At the PBEsol on HSE06 geometries level, Al on Si's site next to In on Si's site in diamond cubic Si in Fd-3m (charge -1, spin 1/2, about C3v symmetry, nucleus: Si with 4 Si at 2.35 to 2.36 Å, 7.92 Å from the atom with the most spin, mean of 3 alike) (remark: the isotropic part lacks core polarization) shows a Fermi-contact hyperfine coupling a for silicon-29 of -11.5 MHz and a silicon-29 dipolar hyperfine coupling constant (A∥ − A_iso)/2 of -1.66 MHz.

According to DD-PBE0 on HSE06 geometries, a vacancy of Si next to interstitial H in 3C-SiC in F-43m (3C polytype, charge -1, spin 1, about C3v symmetry, nucleus: Si with 4 C at 1.83 to 1.91 Å, 1.83 Å from the atom with the most spin, mean of 6 alike) (remark: the isotropic part lacks core polarization) has a Fermi-contact hyperfine coupling a for silicon-29 of 10.0 MHz and a silicon-29 dipolar hyperfine coupling constant (A∥ − A_iso)/2 of -0.45 MHz.

At the PBEsol on HSE06 geometries level, a vacancy of N next to interstitial H in β-Si3N4 in P63/m (charge -1, spin 1/2, on the N site with 3 Si at a mean 1.74 Å, about C1 symmetry, nucleus: Si with 1 H at 1.58 Å and 3 N at 1.74 to 1.77 Å, with the most spin) (remark: this charge is never the stable one; the isotropic part lacks core polarization) shows a Fermi-contact hyperfine coupling a for silicon-29 of -508 MHz and a silicon-29 dipolar hyperfine coupling constant (A∥ − A_iso)/2 of -29.3 MHz.

At the r2SCAN on HSE06 geometries level, F replacing O complexed with a Si vacancy defect (FO–VSi) in low quartz (silicon(IV) oxide) (charge -2, spin 1/2, about C1 symmetry, nucleus: Si with 4 O at 1.58 to 1.66 Å, 3.54 Å from the atom with the most spin) (remark: HSE06, which gave the structure, may spread the hole too far; the isotropic part lacks core polarization) shows a Fermi-contact hyperfine coupling a for silicon-29 of -6.32 MHz and a silicon-29 dipolar hyperfine coupling constant (A∥ − A_iso)/2 of -4.49 MHz.